Calculated properties

HSE06 hybrid DFT run on amorphous HfO (atomic ratio Hf:O = 33.3:66.7), Ag(Hf) (remark: this method missed its lab check; a learned potential made the glass; only 3 of 6 sites gave a value) finished: standard deviation over sites of the vertical level above valence band (charge -1 to 0) = 0.24 eV
HSE06 hybrid DFT run on amorphous SiO (atomic ratio Si:O = 33.3:66.7), Os(Si) (remark: this method missed its lab check; a learned potential made the glass; HSE06 spreads holes too much in silica) finished: standard deviation over sites of the vertical level above valence band (charge +2 to +1) = 0.38 eV, standard deviation over sites of the vertical level above valence band (charge +1 to 0) = 0.21 eV, standard deviation over sites of the vertical level above valence band (charge 0 to +1) = 0.33 eV, standard deviation over sites of the vertical level above valence band (charge 0 to -1) = 0.31 eV, standard deviation over sites of the vertical level above valence band (charge -1 to 0) = 0.09 eV, standard deviation over sites of the vertical level above valence band (charge -2 to -1) = 0.75 eV
HSE06 hybrid DFT run on amorphous AlO (atomic ratio Al:O = 40:60), Pt(Al) (remark: this method missed its lab check; a learned potential made the glass) finished: standard deviation over sites of the vertical level above valence band (charge +1 to 0) = 1.13 eV, standard deviation over sites of the vertical level above valence band (charge 0 to +1) = 0.27 eV, standard deviation over sites of the vertical level above valence band (charge 0 to -1) = 0.43 eV, standard deviation over sites of the vertical level above valence band (charge -1 to 0) = 0.43 eV, standard deviation over sites of the vertical level above valence band (charge -2 to -1) = 0.49 eV, standard deviation over sites of the vertical level above valence band (charge -3 to -2) = 0.55 eV
HSE06 hybrid DFT run on amorphous InGaZnO4, Te on Ga's site (remark: this method missed its lab check; a learned potential made the glass; only 3 of 6 sites gave a value) finished: standard deviation over sites of the vertical level above valence band (charge 0 to +1) = 0.61 eV